Computed values

We ran LAK on r2SCAN geometries on a Zn atom (bonded to 4 O and 1 H; to 4 O without the defect; 2.13 Å from the defect) at interstitial H (charge -1; as H on metal; nearest metals Zn at 1.6 Å, In at 2.1 Å, Zn at 2.1 Å, Ga at 3.0 Å and In at 3.2 Å) in amorphous InGaZnO4 of low density (4.75 g/cm³) (remark: such values missed their lab check; a learned potential made the glass; usually not the lowest form at this charge) and found that its C_Q(⁶⁷Zn) is 42.5 MHz.
When a Zn atom (bonded to 4 O; to 5 O without the defect; 2.35 Å from the defect) at an O vacancy holding one H (charge -1; as H on metal; the missing O was bonded to 2 In and 2 Zn; nearest metals In at 1.7 Å, Zn at 1.9 Å, Zn at 2.0 Å, Zn at 2.6 Å and Zn at 3.3 Å) in amorphous indium gallium zinc oxide with an atomic ratio of In:Ga:Zn = 1:1:2 is calculated with r²SCAN (remark: such values missed their lab check; a learned potential made the glass; it may ionize in a larger cell; metals trap two of the electrons, and in HSE06 such forms are almost never as stable as charge +1; includes a lasting rearrangement of the glass), the C_Q(⁶⁷Zn) is 30.9 MHz and the EFG asymmetry parameter η is 0.63.